Simulation summary

r²SCAN gives the V_Al–F complex in tetragonal TiAl3 [I4/mmm, No. 139] (lowest-energy Al site, F coordinated by 2 Ti and 2 Al) a QTAIM atomic charge q(F) of -0.84 e and a fluorine atomic volume V from Bader partitioning of 11.2 Å^3.
r2SCAN on r2SCAN+rVV10 geometries gives an F atom (bonded to Si of the surface) of reacted F2 (split into CH3F (with CH3 from the slab, with no bond to the surface) and F (on Si)) on α-cristobalite SiO2(101) surface with 4.9 Si-CH3 groups per nm² (areal coverage of 0.61 per square nanometer) (remark: other products may be lower) a Bader charge on F in the ground state of -0.85 e, a QTAIM charge of F in the presence of the core hole, including the hole's charge of -0.02 e and a number of electrons gained by the adsorbate on core-hole formation from Bader analysis, which overestimates the charge transfer of 0.13.
r²SCAN gives interstitial H next to interstitial H in CaF2 [Fm-3m] (charge 0) a F Bader charge averaged over 8 atoms located 2.4 Å from the center of the defect of -0.85 e and a Ca Bader charge averaged over 6 atoms located 2.7 Å from the center of the defect of 1.69 e.
r2SCAN on r2SCAN+rVV10 geometries gives an F atom (bonded to Ti, and to Si of the surface; one of 2 alike) of intact adsorbed TiF4 on bare CoSi2(111), ending in a Si-Co-Si trilayer (coverage 0.91 per nm²) a Bader charge on F in the ground state of -0.83 e, a QTAIM charge of F in the presence of the core hole, including the hole's charge of -0.10 e and a number of electrons gained by the adsorbate on core-hole formation from Bader analysis, which overestimates the charge transfer of 0.43.
r2SCAN on r2SCAN+rVV10 geometries predicts that an F atom (bonded to C) of intact adsorbed CH2F2 on amorphous Al2O3 with 7.2 OH per nm² (coverage 0.90 per nm²) (remark: one small patch, and a learned potential made the glass; the surface is metastable, as it has a lower form) has a Bader charge on F in the ground state of -0.67 e, a QTAIM charge of F in the presence of the core hole, including the hole's charge of 0.08 e and a number of electrons gained by the adsorbate on core-hole formation from Bader analysis, which overestimates the charge transfer of 0.07.
r2SCAN on r2SCAN+rVV10 geometries gives an F atom (in F3Si; bonded to Si; one of 2 alike) of reacted SiF4 (split into F3Si (on Hf and O) and F (on Hf)) on bare m-HfO2(-111) surface (areal coverage of 0.76 per square nanometer) (remark: other products may be lower) a Bader charge on F in the ground state of -0.82 e, a QTAIM charge of F in the presence of the core hole, including the hole's charge of 0.01 e, a number of electrons gained by the adsorbate on core-hole formation from Bader analysis, which overestimates the charge transfer of 0.17 and an initial-state ΔBE(F 1s) range across like atoms (max − min) of 0.13 eV.
r²SCAN gives F_{i} diffusion in tetragonal NbAl3 [I4/mmm, No. 139] (highest-energy transition state of (001) in-plane migration, F neighboring 2 Al) a QTAIM atomic charge q(F) of -1.05 e and a fluorine atomic volume V from Bader partitioning of 9.8 Å^3.
r2SCAN on r2SCAN+rVV10 geometries predicts that an F atom (in C5HF6O2; bonded to C; F-C 1.33 Å; one of 3 alike) of reacted hexafluoroacetylacetone (enol) (split into C5HF6O2 (on Ga and O) and H (on O)) on bare (010) β-Ga2O3 (areal coverage of 0.73 per square nanometer) (remark: the surface is metastable, as it has a lower form; other products may be lower) has a Bader charge on F in the ground state of -0.66 e, a QTAIM charge of F in the presence of the core hole, including the hole's charge of 0.07 e, a number of electrons gained by the adsorbate on core-hole formation from Bader analysis, which overestimates the charge transfer of 0.18 and an initial-state ΔBE(F 1s) range across like atoms (max − min) of 0.29 eV.
r²SCAN predicts that O_{i}-F_{C} in 4H-SiC [P6_3mc, No. 186] (4H polytype, charge +1, on the C site with 4 Si at 1.89 Å, atom: F with 2 Si at 1.74 to 1.76 Å and 1 O at 2.07 Å, part of the defect) has a ground-state Bader charge of F of -0.95 e.
r2SCAN on r2SCAN+rVV10 geometries gives an F atom (in ClF, which has no bond to the surface; bonded to Cl; accepting an H bond from N) of reacted ClF3 (split into ClF2 (with no bond to the surface) and F (on N)) on β-Si3N4(0001) with 6.0 NH2 and 6.0 NH per nm² (coverage 0.67 per nm²) (remark: other products may be lower; less sure, as electrons probably drifted into a level that the hole pulls down) a QTAIM charge of F in the presence of the core hole, including the hole's charge of 0.07 e and a number of electrons gained by the adsorbate on core-hole formation from Bader analysis, which overestimates the charge transfer of 0.16.
r²SCAN gives V_{Zr}-F_{O} in monoclinic HfZrO4 [Pc, No. 7] (polar orthorhombic phase, Hf and Zr in alternate (001) planes, charge -3, on the O site with 2 Zr at 2.04 to 2.16 Å and 1 Hf at 2.13 Å, atom: F with 1 Hf at 2.11 Å, 1 Zr at 2.19 Å and 2 O at 2.46 to 2.71 Å, part of the defect) a ground-state Bader charge of F of -0.77 e.
r²SCAN gives F_{i} diffusion in cubic ScAl [Pm-3m, No. 221] (highest saddle point along the three-dimensional migration path, F adjacent to 1 Al and 2 Sc) a QTAIM atomic charge q(F) of -1.00 e and a fluorine atomic volume V from Bader partitioning of 10.7 Å^3.
r2SCAN on r2SCAN+rVV10 geometries gives an F atom (bonded to C, and to Ru of the surface; F-C 1.41 Å, F-surface Ru 2.41 Å) of intact adsorbed hexafluorobutadiene on pristine Ru(0001) (areal coverage of 0.99 per square nanometer) a Bader charge on F in the ground state of -0.64 e, a QTAIM charge of F in the presence of the core hole, including the hole's charge of 0.00 e and a number of electrons gained by the adsorbate on core-hole formation from Bader analysis, which overestimates the charge transfer of 0.67.
r²SCAN predicts that the V_Al–F complex in cubic OsAl [Pm-3m, No. 221] (F with 2 Al neighbors, one Os vacates its site to form the antisite Os_Al) has a QTAIM atomic charge q(F) of -0.92 e and a fluorine atomic volume V from Bader partitioning of 10.2 Å^3.
r2SCAN on r2SCAN+rVV10 geometries predicts that an F atom (bonded to Mo; F-Mo 1.87 Å) of intact adsorbed MoF6 on bare Rh(111) (coverage 1.01 per nm²) has a Bader charge on F in the ground state of -0.55 e.
r²SCAN gives F_{i}-Al_{Ge} in diamond-cubic Ge (at the measured lattice, charge 0, atom: F with 1 Al at 1.74 Å and 1 Ge at 1.90 Å, part of the defect) a ground-state Bader charge of F of -0.87 e.
r²SCAN predicts that interstitial F in Mo3Al [Pm-3n] (another low site, F next to 1 Al and 3 Mo, 1.47 Å from the nearest ideal Al site) has a QTAIM atomic charge q(F) of -0.93 e and a fluorine atomic volume V from Bader partitioning of 8.0 Å^3.
r²SCAN predicts that an added F atom (bonded to 2 Hf at 2.02 to 2.10 Å with an angle of 108°; 2.6 Å into the monoclinic HfO2(010) from the electrode's outer plane) at interstitial F (2.6 Å into the monoclinic HfO2(010) from the electrode's outer plane) in a stack of (010)-oriented monoclinic HfO2 between two (001)-oriented TiN electrodes with O added at an areal density of 3.7 nm⁻² (remark: one small model of the interface; includes a wider rearrangement of the stack) has a Bader charge on F in the ground state of -0.77 e and a number of electrons gained by the core-ionized atom in bands within ~1 eV of EF of 0.00.
r2SCAN on r2SCAN+rVV10 geometries predicts that an F atom (bonded to B, and to Ti of the surface; one of 2 alike) of intact adsorbed BF3 on clean TiN(100) surface (areal coverage of 0.86 per square nanometer) has a Bader charge on F in the ground state of -0.84 e, a QTAIM charge of F in the presence of the core hole, including the hole's charge of -0.06 e and a number of electrons gained by the adsorbate on core-hole formation from Bader analysis, which overestimates the charge transfer of 0.26.
r2SCAN on r2SCAN+rVV10 geometries gives an F atom (bonded to Si, and to W of the surface; F-Si 1.84 Å, F-surface W 2.12 Å; one of 2 alike) of intact adsorbed SiF4 on pristine W(110) (areal coverage of 0.88 per square nanometer) (remark: partly dissociated, with a bond stretched by over 18%; at best metastable, as a reacted form is lower) a Bader charge on F in the ground state of -0.82 e, a QTAIM charge of F in the presence of the core hole, including the hole's charge of -0.10 e and a number of electrons gained by the adsorbate on core-hole formation from Bader analysis, which overestimates the charge transfer of 0.50.
r2SCAN on r2SCAN+rVV10 geometries gives a surface F atom (bonded to Al; 0.2 Å below the adsorbate-free surface's top heavy atom) beside reacted HCl (split into Cl (on Al) and H (on F)) on AlN(0001) surface with three F atoms per four surface Al atoms (areal coverage of 1.00 per square nanometer) (remark: the slab has an unscreened polarization field; other products may be lower) a Bader charge on F in the ground state of -0.87 e and a QTAIM charge of F in the presence of the core hole, including the hole's charge of -0.03 e.
r2SCAN on r2SCAN+rVV10 geometries predicts that an F atom (bonded to C; one of 6 alike) of intact adsorbed hexafluoroacetylacetone (enol) on bare Si(100), with buckled dimers (p(2×2)) (coverage 0.85 per nm²) has a Bader charge on F in the ground state of -0.67 e, a QTAIM charge of F in the presence of the core hole, including the hole's charge of 0.07 e, a number of electrons gained by the adsorbate on core-hole formation from Bader analysis, which overestimates the charge transfer of 0.15 and an initial-state ΔBE(F 1s) range across like atoms (max − min) of 0.38 eV.
r²SCAN gives Mg_{Zn}-F_{O} in wurtzite ZnO (charge +1, atom: F with 1 Mg at 1.97 Å and 3 Zn at 2.21 to 2.27 Å, part of the defect) a ground-state Bader charge of F of -0.84 e.
r2SCAN on r2SCAN+rVV10 geometries predicts that an F atom (bonded to 3 Mo of the surface; one of 2 alike) of reacted XeF2 (split into Xe (on Mo) and 2 × F (on Mo)) on pristine Mo(110) (areal coverage of 0.89 per square nanometer) (remark: other products may be lower) has a Bader charge on F in the ground state of -0.76 e, a QTAIM charge of F in the presence of the core hole, including the hole's charge of -0.09 e and a number of electrons gained by the adsorbate on core-hole formation from Bader analysis, which overestimates the charge transfer of 0.35.
r²SCAN predicts that F_{i}-Al_{Ga} in wurtzite GaN (charge -1, atom: F with 1 Al at 1.81 Å, 2 Ga at 2.00 to 2.01 Å and 3 N at 2.27 to 2.34 Å, part of the defect) has a ground-state Bader charge of F of -0.89 e.
r2SCAN on r2SCAN+rVV10 geometries gives an F atom (bonded to Zr of the surface; one of 2 alike) of reacted XeF2 (split into Xe (with no bond to the surface) and 2 × F (on Zr)) on hydroxylated (-111) face of monoclinic-phase ZrO2 bearing 4.5 bridging OH groups per square nanometer (areal coverage of 0.75 per square nanometer) (remark: other products may be lower) a Bader charge on F in the ground state of -0.71 e, a QTAIM charge of F in the presence of the core hole, including the hole's charge of 0.02 e, a number of electrons gained by the adsorbate on core-hole formation from Bader analysis, which overestimates the charge transfer of 0.26 and an initial-state ΔBE(F 1s) range across like atoms (max − min) of 0.27 eV.
r2SCAN on r2SCAN+rVV10 geometries predicts that an F atom (in FSi; bonded to Si) of reacted SiF2 (split into FSi (on Ni and Si) and F (on Si)) on bare Pnma-NiSi(010) (shortest cell edge along b) (areal coverage of 0.89 per square nanometer) (remark: the thin slab distorts; the surface is metastable, as it has a lower form; other products may be lower) has a Bader charge on F in the ground state of -0.85 e, a QTAIM charge of F in the presence of the core hole, including the hole's charge of -0.08 e and a number of electrons gained by the adsorbate on core-hole formation from Bader analysis, which overestimates the charge transfer of 0.96.
r²SCAN gives the V_Si–F complex in orthorhombic TiSi [Pnma, No. 62] (F at a site neighboring 3 Ti) a QTAIM atomic charge q(F) of -0.84 e and a fluorine atomic volume V from Bader partitioning of 10.4 Å^3.
r2SCAN on r2SCAN+rVV10 geometries predicts that an F atom (in F5Mo; bonded to Mo; F-Mo 1.85 Å) of reacted MoF6 (split into F5Mo (on O and Ti) and F (on Ti)) on clean anatase TiO2(101) surface (areal coverage of 0.86 per square nanometer) (remark: other products may be lower) has a Bader charge on F in the ground state of -0.55 e, a QTAIM charge of F in the presence of the core hole, including the hole's charge of 0.06 e and a number of electrons gained by the adsorbate on core-hole formation from Bader analysis, which overestimates the charge transfer of 0.38.
r²SCAN gives an added fluorine atom in amorphous Ti35Al15N50 (in one cell, at the highest saddle of the easiest endless path, with nearby atoms Ti 1.91, Al 1.93, Ti 2.41 Å away) (remark: a learned potential made the glass) an atoms-in-molecules (AIM) net charge on the F atom of -0.87 e, an estimated partial volume per F atom of 8.0 Å^3 and a maximum atomic displacement in the host (occurring for N) of 0.89 angstrom.
r2SCAN on r2SCAN+rVV10 geometries gives an F atom (bonded to Ga of the surface; F-surface Ga 1.74 Å) of reacted XeF2 (split into Xe (on Zn) and 2 × F (on Ga)) on bare amorphous InGaZnO4 (coverage 0.86 per nm²) (remark: one small patch, and a learned potential made the glass; other products may be lower) a Bader charge on F in the ground state of -0.71 e, a QTAIM charge of F in the presence of the core hole, including the hole's charge of 0.04 e and a number of electrons gained by the adsorbate on core-hole formation from Bader analysis, which overestimates the charge transfer of 0.22.
r2SCAN on r2SCAN+rVV10 geometries gives an F atom (bonded to Ir of the surface; F-surface Ir 2.00 Å; one of 2 alike) of reacted NF3 (split into NO (with O from the slab, with no bond to the surface) and 3 × F (on Ir)) on Ir(111) surface with a 1/4 ML (2×2) oxygen overlayer in fcc hollow sites (areal coverage of 0.98 per square nanometer) (remark: other products may be lower) a Bader charge on F in the ground state of -0.57 e, a QTAIM charge of F in the presence of the core hole, including the hole's charge of 0.00 e, a number of electrons gained by the adsorbate on core-hole formation from Bader analysis, which overestimates the charge transfer of 0.58 and an initial-state ΔBE(F 1s) range across like atoms (max − min) of 0.14 eV.